Simulation summary

crystal	symmetry	measured	functional	result
orthorhombic CsScNpSe<sub>5</sub>	Cmcm	-	r2SCAN+rVV10 shifted to the HSE06 gap	refractive index at 589 nm (along a) 2.87; refractive index at 589 nm (along b) 2.94; refractive index at 589 nm (along c) 3.23
monoclinic Li<sub>2</sub>YbGeOS<sub>3</sub>	Cm	-	r2SCAN shifted to the HSE06 gap + spin-orbit coupling	refractive index at 589 nm (at 16° from c) 2.80; refractive index at 589 nm (at 56° from a) 2.98; refractive index at 589 nm (along b) 3.12
orthorhombic K<sub>2</sub>CuMgBr<sub>5</sub>	Cmc2<sub>1</sub>	-	r2SCAN+rVV10 shifted to the HSE06 gap	refractive index at 589 nm (along a) 1.83; refractive index at 589 nm (along b) 1.80; refractive index at 589 nm (along c) 1.81
monoclinic C<sub>22</sub>H<sub>12</sub>S	P2<sub>1</sub>	-	r2SCAN+rVV10 shifted to the HSE06 gap	refractive index at 589 nm (along b) 1.86; refractive index at 589 nm (at 28° from a) 2.37; refractive index at 589 nm (at 29° from c) 3.35
YBi3Te6	P21/m	-	r2SCAN shifted to the HSE06 gap + spin-orbit coupling	refractive index at 589 nm (at 30° from a) 4.27; refractive index at 589 nm (along b) 4.22; refractive index at 589 nm (at 50° from c) 4.39
orthorhombic PaO<sub>2</sub>Cl	Cmcm	-	r2SCAN shifted to the HSE06 gap + spin-orbit coupling	refractive index at 589 nm (along a) 2.04; refractive index at 589 nm (along b) 2.00; refractive index at 589 nm (along c) 2.12
monoclinic IrHBr<sub>4</sub>	C2/c	-	r2SCAN+rVV10 shifted to the HSE06 gap	refractive index at 589 nm (along b) 2.11; refractive index at 589 nm (at 28° from a) 2.19; refractive index at 589 nm (at 33° from c) 2.32
monoclinic CsSnH	P2<sub>1</sub>/m	-	r2SCAN+rVV10 shifted to the HSE06 gap	refractive index at 589 nm (at 11° from a) 2.45; refractive index at 589 nm (at 32° from c) 2.90; refractive index at 589 nm (along b) 3.90
RbH5	C2/m	-	r2SCAN shifted to the HSE06 gap	refractive index at 589 nm (along b) 1.61; refractive index at 589 nm (at 63° from a) 1.61; refractive index at 589 nm (at 26° from c) 1.98
PbAs2O6	P63/mcm	PbAs2O6 (P-31m): refractive index 2.2 (mean index, visible light), refractive index 2.2 (at 589 nm)	r2SCAN shifted to the HSE06 gap	refractive index at 589 nm (across c) 2.03; refractive index at 589 nm (along c) 2.06
rhombohedral PbEu<sub>2</sub>I<sub>6</sub>	R-3m	-	r2SCAN+rVV10 shifted to the HSE06 gap	refractive index at 589 nm (across c) 2.16; refractive index at 589 nm (along c) 2.06
orthorhombic PuSBr	Pmmn	-	r2SCAN+rVV10 shifted to the HSE06 gap	refractive index at 589 nm (along a) 2.30; refractive index at 589 nm (along b) 2.28; refractive index at 589 nm (along c) 2.11
triclinic C<sub>14</sub>H<sub>28</sub>MnN<sub>2</sub>O<sub>12</sub>S<sub>2</sub>	P-1	-	r2SCAN+rVV10 shifted to the HSE06 gap	refractive index at 589 nm (at 48° from c) 1.50; refractive index at 589 nm (at 14° from a) 1.66; refractive index at 589 nm (at 47° from c) 1.66
rhombohedral Na<sub>3</sub>CuSe<sub>2</sub>	R-3c	-	r2SCAN+rVV10 shifted to the HSE06 gap	refractive index at 589 nm (across c) 2.03; refractive index at 589 nm (along c) 2.30
AlBeY$_{2}$BO$_{7}$	P2$_{1}$	-	r2SCAN shifted to the HSE06 gap	refractive index at 589 nm (at 3° from a) 1.79; refractive index at 589 nm (along b) 1.81; refractive index at 589 nm (nearly perpendicular to the ab plane) 1.82
monoclinic AgGeTaO<sub>5</sub>	C2/c	-	r2SCAN shifted to the HSE06 gap	refractive index at 589 nm (perpendicular to the bc plane) 1.99; refractive index at 589 nm (along b) 2.01; refractive index at 589 nm (along c) 2.07
CsPb2PdBr8	P-1	-	r2SCAN+rVV10 shifted to the HSE06 gap	refractive index at 589 nm (at 48° from b) 2.60; refractive index at 589 nm (at 56° from c) 2.53; refractive index at 589 nm (at 34° from a) 2.90
Tb2SnI2	R-3m	-	r2SCAN+rVV10 shifted to the HSE06 gap	refractive index at 589 nm (across c) 1.43; refractive index at 589 nm (along c) 3.26
Na₄Dy₃ErSe₈	R-3m	-	r2SCAN+rVV10 shifted to the HSE06 gap	refractive index at 589 nm (across c) 2.59; refractive index at 589 nm (along c) 2.41
trigonal Rb<sub>2</sub>MoF<sub>6</sub>	P-3m1	-	r2SCAN+U shifted to the HSE06 gap	refractive index at 589 nm (across c) 1.59; refractive index at 589 nm (along c) 1.56
CuNiAlF6	P-31c	-	r2SCAN+U shifted to the HSE06 gap	refractive index at 589 nm (across c) 1.59; refractive index at 589 nm (along c) 1.58
trigonal NaLa(SO<sub>4</sub>)<sub>2</sub>·H<sub>2</sub>O	P3<sub>1</sub>21	refractive index 1.564 (single crystal, at 589 nm, in the basal plane), refractive index 1.586 (single crystal, at 589 nm, along c)	r2SCAN shifted to the HSE06 gap	refractive index at 589 nm (across c) 1.57; refractive index at 589 nm (along c) 1.60
tetragonal CsCd<sub>4</sub>P<sub>3</sub>	P4/mmm	-	r2SCAN+rVV10 shifted to the HSE06 gap	refractive index at 589 nm (across c) 3.74; refractive index at 589 nm (along c) 3.44
Ca4MnN4	P-1	-	r2SCAN shifted to the HSE06 gap	refractive index at 589 nm (at 54° from b) 2.64; refractive index at 589 nm (at 34° from c) 3.10; refractive index at 589 nm (at 56° from b) 3.31